AuGe (P63/mmc)
functional: AM05
resistivity–mean free path product in the basal plane: 9.514 10⁻¹⁶ Ω m²
c-axis resistivity–mean free path product: 10.88 10⁻¹⁶ Ω m²